Simulation summary

compound & symmetry & system & method & remark & result & lab value \\
\hline
C2INO & P-1 & at 8 GPa & HSE06+D3 & - & longest C–neighbour distance in the first coordination sphere 1.200 Å; relative volume change -34.76 % & - \\
tetragonal Ba$_{2}$SrAu & P4/mmm & - & LDA & - & ρ$_{0λ}$ within the basal plane 20.67 10⁻¹⁶ Ω m²; ρλ figure of merit for c-axis transport 28.82 10⁻¹⁶ Ω m² & - \\
monoclinic InGa$_{3}$P$_{2}$Sb$_{2}$ & C2 & - & PBEsol & - & calculated Vickers hardness (empirical relation) 5.421 GPa; polycrystalline longitudinal elastic wave velocity v$_{l}$ 4.612 km/s; transverse elastic wave velocity in the polycrystal 2.632 km/s; elastic Debye temperature θ$_{D}$ 297.0 K & - \\
In5As4Sb & I-4m2 & +1.6% uniaxial strain along [001] & PBEsol & - & mean atomic volume 30 A^3/atom & - \\
tetragonal Pt$_{2}$RhCu$_{3}$ & P4/mmm & - & r2SCAN+D3(BJ) & - & DOS within ~0.2 eV of E$_{F}$ 0.886 states/eV per atom; spin polarization P close to the Fermi level -42.16 %; largest on-site spin moment 0.908 μ_B & - \\
TlNbO4 & P2/c & - & HSE12s+SOC & doubtful & directional harmonic mean hole mass ⟨1/m$_{h}$*⟩⁻¹ 0.931 m0 & - \\
tetragonal EuAgSeF & P4/nmm & - & HSE06 & - & magnetization M 1.8 Bohr magnetons per atom & - \\
TiIrBi & F-43m & - & PBEsol & without LO-TO splitting & highest Γ-point phonon frequency 202 cm⁻¹ & - \\
Co2Si & Fm-3m & - & r2SCAN+SOC & doubtful & magnetization M 0.3 Bohr magnetons per atom & - \\
monoclinic Na$_{2}$HgCl$_{2}$Br$_{2}$ & C2 & - & MVS & doubtful & directional harmonic mean hole mass ⟨1/m$_{h}$*⟩⁻¹ 1.196 m0 & - \\
TiMo2SiC4 & P3m1 & - & SevenNet-0 (machine-learned potential) & doubtful: it relaxed to a cell whose proportions differ from the given one's by over 8% & G$_{H}$ 24.56 GPa; E$_{Hill}$ 70.98 GPa; elastic modulus C$_{11}$ 260.9 GPa; elastic modulus C$_{12}$ 160.2 GPa; elastic modulus C$_{13}$ 203.2 GPa; elastic modulus C$_{33}$ 336.6 GPa & - \\
monoclinic Rb$_{4}$RuO$_{4}$ & C2/m & +1.12% shear, axes [100] and [010] & HSE06 & - & largest on-site spin moment 1.143 μ_B; strain energy 0.057 meV per atom; shearing stress (τ) 0.076 GPa & - \\
Li4HgN2 & R-3m & - & PBEsol & - & elastic Debye temperature θ$_{D}$ 426.2 K & - \\
cubic NbRhGe & F$\bar{4}$3m & - & r2SCAN & - & a 5.941 Å; theoretical density 8.504 g/cm3; average nearest-neighbor distance 2.572 Å & - \\
tetragonal Ba$_{2}$RuRhGe$_{2}$ & P$\bar{4}$m2 & uniaxial [100] strain of -0.5% & HSE06 & - & mean atomic volume 29 A^3/atom & - \\
orthorhombic RuAuO$_{3}$ & Pmmm & - & r2SCAN & - & theoretical density 9.667 g/cm3; average nearest-neighbor distance 1.992 Å; a 3.088 Å; b-axis lattice constant 3.618 Å; lattice parameter c 5.321 Å; mean bond length between the Au site and its 4 nearest neighbours 2.228 Å & - \\
Ir2CdAl & P4/mmm & on the lattice of Ir2ZnAl & HSE03 & - & calculated bandgap 0.0 eV & - \\
Na2Al2Se3S & P1 & - & PET-OMat-S (machine-learned potential) & - & G$_{H}$ 10.09 GPa; E$_{Hill}$ 24.60 GPa; highest zone-center phonon frequency of the computed cell 452.7 cm⁻¹; ΔE$_{mix}$ vs. C2/c NaAlSe$_{2}$ and C2/c NaAlS$_{2}$ 1.863 meV per atom; Poisson's ratio from the Hill-averaged bulk and shear moduli 0.219; polycrystalline longitudinal elastic wave velocity v$_{l}$ 3.079 km/s & - \\
Au3CuAg2 & C2/m & +1.5% uniaxial strain along [010] & PET-MAD-S 1.6 (machine-learned potential) & - & strain energy 0.436 meV per atom; uniaxial stress σ (positive in tension) 0.597 GPa & - \\
orthorhombic In$_{2}$Al$_{2}$NP$_{3}$ & Pmm2 & uniaxial [010] strain of -3% & PET-OMAD-S (machine-learned potential) & - & lowest optical phonon frequency at Γ (imaginary shown as negative) 61.30 cm⁻¹ & - \\
SrIrZn & P-6m2 & - & PET-OMat-S (machine-learned potential) & - & formation enthalpy -0.2 eV per atom & - \\
tetragonal NaCa$_{2}$PO & P4/mmm & - & HSE06 & - & calculated bandgap 1.8 eV & - \\
Ca2MgSbAs & Cmc21 & - & PBEsol & - & directional harmonic mean hole mass ⟨1/m$_{h}$*⟩⁻¹ 0.256 m0; G$_{H}$ 28.73 GPa; E$_{Hill}$ 70.41 GPa; Poisson's ratio from the Hill-averaged bulk and shear moduli 0.225; polycrystalline longitudinal elastic wave velocity v$_{l}$ 4.626 km/s & - \\
monoclinic MgBiSbF$_{8}$ & Cm & - & HSE06+D3(BJ) & - & calculated minimum direct band gap 6.046 eV & - \\
monoclinic KSbS & P2$_{1}$/m & - & MACE-MPA-0 (machine-learned potential) & - & B$_{0}$ 15 GPa & - \\
tetragonal Hf$_{2}$PdAg & P4/mmm & - & HSE06 & - & lowest optical phonon frequency at Γ (imaginary shown as negative) 34.33 cm⁻¹ & - \\
cinnabar-type cadmium(II) telluride & - & +1% strain along the [1$\bar{1}$00] axis, no transverse cell relaxation & HSE06 & - & calculated minimum direct band gap 0.880 eV; strain energy 0.621 meV per atom; uniaxial stress σ (positive in tension) 0.632 GPa & unstrained CdTe (zinc blende, F-43m): band gap = 1.5 eV \\
tetragonal cadmium carbodiimide (CdCN$_{2}$) & I$\bar{4}$2d & (100) plane strained biaxially by +1.5%, remaining dimensions unchanged & r2SCAN & - & lowest optical phonon frequency at Γ (imaginary shown as negative) 33.42 cm⁻¹ & - \\
rhombohedral VB$_{3}$ & R$\bar{3}$m & - & r2SCAN & - & theoretical density 4.112 g/cm3; average nearest-neighbor distance 1.848 Å; a 5.177 Å; lattice parameter c 8.703 Å; mean bond length between the V site and its 12 nearest neighbours 2.256 Å & - \\
cubic Ba$_{2}$OsInO$_{6}$ & Fm$\bar{3}$m & - & PBEsol+U & not the ground state & magnetization M 0.3 Bohr magnetons per atom & - \\
tetragonal Ti$_{4}$NiAu & P4/mmm & - & r2SCAN+rVV10 & - & mean atomic volume 16 A^3/atom & - \\
Sr4Te3 & R-3m & -1% uniaxial strain along [11-20] & PBEsol & - & strain energy 0.446 meV per atom; uniaxial stress σ (positive in tension) -0.363 GPa & - \\